Calculated properties

Task: estimate the PBEsol+DMFT result for Co$_2$Fe$_3$Ni$_3$Pt$_4$ in P2/m.
Answer: theoretical E$_g$ 0.00 eV

Q: What does HSE06 give for Br$_2$CsH in I4/mcm?
A: The theoretical E$_g$ is 5.66 eV.